r2SCAN+rVV10 run on a-Si3N4 (4.3 F nm⁻², 4.3 NH nm⁻²), etch step (*N)2SiF2 + HF(g) + H2O(g) → (*N)SiF3 + *NH + H2O(g) (HF breaking the Si-N back bond, with H2O as the proton's relay; once the site has reacted with 1 HF), at the Si that starts bonded to F at 1.58, F at 1.58, N at 1.72 and N at 1.74 Å, whose 1.72 Å bond breaks, 1.16 nm² cell (remark: one patch of a glass that a learned potential made; one site of one small amorphous model; the saddle covers only part of the step; the surface is metastable, as it has a lower form) finished: Si-F distance at the transition state (a bond that the reaction forms) = 1.89 Å, O-H distance at the transition state (a bond that the reaction forms) = 1.13 Å, N-H distance at the transition state (a bond that the reaction forms) = 1.50 Å, fluorine–hydrogen separation in the transition state for the bond that breaks = 1.23 Å, oxygen–hydrogen separation in the transition state for the bond that breaks = 1.09 Å, silicon–nitrogen separation in the transition state for the bond that breaks = 1.83 Å
ωB97M-V//PBE0-D3(BJ) run on gas-phase reaction [GaH2(SMe)]2 → 2 GaH2(SMe) (remark: not checked against measurements) finished: reaction enthalpy for dissociation at 298 K = 142.2 kJ mol⁻¹, Gibbs free energy change of the reaction at 298 K and 1 bar = 86 kJ mol⁻¹, Gibbs free energy change of the reaction at 500 K and 1 bar = 48 kJ mol⁻¹, Gibbs free energy change of the reaction at 700 K and 1 bar = 11 kJ mol⁻¹
r2SCAN+rVV10 run on slab of hexagonal wurtzite AlN(0001) in contact on both sides with the (0001) surface of short-circuited cobalt electrodes, 8 cation planes thick, hcp Co strained to fit the film, abrupt single-domain model, at the interface that the polarization points toward (remark: not checked against measurements; an electrode reconstructed) finished: interfacial separation (outermost film cations to first electrode plane) = 2.39 Å, Δz_buckling (first electrode layer) = 0.24 Å, σ_Bader (electrode half next to the interface) = -5.67 e/nm², mean magnetic moment in the electrode's first plane = 1.72 μB, mean QTAIM charge of the outermost N atoms in the film = -2.39 e, greatest out-of-plane protrusion of the film's N atoms past its interfacial cation layer = -0.63 Å
rev-vdW-DF2//r2SCAN+rVV10 run on bare Mo(110), reaction MoCp2H2 → MoH(C5H5)2* + H* (MoCp2H2 = bis(cyclopentadienyl)dihydridomolybdenum) at a full inhibitor layer of aniline (bound by aniline → C6H6N* + ½ H2; 2.6 per nm²), 1.54 nm² cell (remark: not checked against measurements; a spectator ligand has slipped on or left its metal; the inhibitors move aside, over an unknown barrier) finished: energy change of reaction from isolated reactants to adsorbed products = 2.38 eV
r2SCAN meta-GGA run on amorphous InGaZnO_x (In/Ga/Zn molar ratio 2/1/1), Zn atom (bonded to 4 O; 3.50 Å from the defect) at interstitial H (charge +1; as a hydroxyl; nearest metals In at 2.6 Å, In at 2.8 Å, Ga at 2.8 Å, In at 2.9 Å and Ga at 3.1 Å) (remark: such values missed their lab check; a learned potential made the glass; the sign means little, as η is near 1) finished: ⁶⁷Zn quadrupolar coupling constant C_Q = -20.2 MHz, electric-field-gradient (EFG) asymmetry η = 0.95
optB88-vdW on rev-vdW-DF2 geometries run on clean (111) facet of Cu2O, ordered monolayer of the thiol C6H5F9S (R-SH → RS* + H*, R = 1H,1H,2H,2H-perfluorohexyl, H* on a surface anion), 2.15 molecules per nm², 2 per cell (remark: not checked against measurements; a non-stoichiometric surface may be more stable; includes a rearrangement of the surface) finished: energy of reaction per attached molecule starting from the unfunctionalised substrate and the gas (negative if downhill) = -2.70 eV
HSE06 hybrid DFT run on 4H-silicon carbide, As incorporated on the Si sublattice, in its lowest form at each charge (remark: not checked against measurements) finished: lowest principal value of the elastic dipole tensor for q = +1, E_F = E_VBM (positive = expansive) = 0.1 eV, middle of the three eigenvalues of the elastic dipole P, charge state q = +1, Fermi level pinned at the VBM, P > 0 for expansion = 4.0 eV, largest principal value of the elastic dipole tensor in charge state +1 with the Fermi level at the VBM (positive for lattice expansion) = 4.0 eV
LAK on r2SCAN geometries run on a-InGaZnO4 cooled at a rate of 3 × 10¹² K/s, In atom (neighbours O at 2.05, 2.08, 2.16, 2.19 and 2.29 Å; nearest metal In at 3.14 Å; 4.93 Å from the defect) at an O vacancy (charge +1; the missing O was bonded to 1 In, 1 Ga and 2 Zn; nearest metals Ga at 1.8 Å, Zn at 1.9 Å, In at 2.5 Å, Zn at 2.8 Å and Ga at 3.6 Å) (remark: not checked against measurements; a learned potential made the glass; it may ionize in a larger cell; the isotropic part lacks core polarization; this form is never the stable one in HSE06) finished: isotropic hyperfine interaction with the indium-115 nucleus = 162 MHz, smallest-magnitude eigenvalue of the In-115 hyperfine matrix = 159 MHz, intermediate-magnitude principal value of the ¹¹⁵In hyperfine tensor = 159 MHz, largest-magnitude principal value of the ¹¹⁵In hyperfine tensor = 169 MHz
r2SCAN meta-GGA run on titanium disilicide [Fddd], vacancy on the Ti sublattice, with a the shortest axis and c the longest (remark: this method missed its lab check on diffusion in compounds) finished: effective energy of formation of the defect at 300 °C, stoichiometric crystal = 2.61 eV
rev-vdW-DF2 run on OH adsorbed on Al/Ni-terminated NiAl(110), 0.94 nm² cell (remark: not checked against measurements; lies above a mixture of thinner and denser layers in rev-vdW-DF2) finished: integral formation energy per adsorbate at 4.3 nm⁻², H2O(g)/H2(g) references = -0.85 eV, integral formation energy per adsorbate at 6.4 nm⁻², H2O(g)/H2(g) references = -0.84 eV, integral formation energy per adsorbate at 8.5 nm⁻², H2O(g)/H2(g) references = -0.86 eV
rev-vdW-DF2 run on subsurface F interstitial in RhAl(110) (Al/Rh termination), 1.3 F atoms/nm², most stable site 2.15 to 4.3 Å deep (remark: this method missed its lab check on pure metals; reference state: has an imaginary mode, so a lower structure may lie near) finished: relative energy (on-surface fluorine taken as zero) = 4.52 eV
ωB97M-V//ωB97X-D3(BJ) run on the gas-phase dissociation AlH2(NCO)⁻ → AlH2⁻ + NCO (remark: not checked against measurements) finished: dissociation energy (T = 0 K) = 4.84 eV